DFT results

| Formula | Symmetry | System | Functional | Work function [eV] | lab value |
|---|---|---|---|---|---|
| PdBaAs | - | (112̄0)-cut slab, ~9 Å thick, outermost Pd replaced by Pt | DFT (r2SCAN) | 3.38 | - |
| IrCr (100) | Pmma | film thickness 10.4 Å | DFT (PBEsol) | 5.07 | - |
| MnMoV₂ (110) | F4̄3m | film thickness 8.3 Å | N12 | 4.33 | - |
| Cu₂AgCa₂ (010) | C2/c | film thickness 11.1 Å | hybrid DFT (HSE06) | 3.09 | - |
| CuPdSc₂ (110) | P4/mmm | film thickness 4.6 Å | hybrid DFT (HSE06) | 3.32 | - |
| AlPt₆Y₂ (001) | C2/m | film thickness 12.0 Å | DFT (r2SCAN) | 4.63 | - |
| Ce₂Si₇ (110) | Cmmm | film thickness 17.1 Å | DFT (r2SCAN) | 4.31 | - |
| InPd₂Hf (110) | P4/mmm | film thickness 4.7 Å | hybrid DFT (HSE06) | 4.18 | - |
| BiSnAu₂ (100) | Pmmn | film thickness 11.0 Å | r²SCAN+SOC | 4.39 | - |
| Au₂La₃As₄ (010) | C2/m | film thickness 8.4 Å | DFT (r2SCAN) | 4.05 | - |
| SnSr₂Sb₂ (100) | P4/mbm | film thickness 4.1 Å | DFT-LDA | 3.89 | - |
| Cr2Rh3Zn | P4/mmm | (110) surface, 6.3 Å film | DFT (PBEsol) | 4.81 | - |
| Sc4Ir2Rh | R-3m | (0001) surface, 7.3 Å film | r²SCAN+D3(BJ)-ATM+SOC | 2.77 | - |
| Mo₃V | - | (010)-cut slab, parent-cubic {110} orientation, thickness of about 9 Å, with replacement of the outermost vanadium by titanium | DFT (r2SCAN) | 4.63 | - |
| Pt₅W (101̄0) | R32 | film thickness 4.2 Å | DFT (PBEsol) | 5.22 | - |
| HfN (hafnium mononitride) | P6₃/mmc | (101̄0) facet, film thickness 10.8 Å | DFT (r2SCAN) | 3.95 | HfN (Fm-3m): work function = 3.7 eV |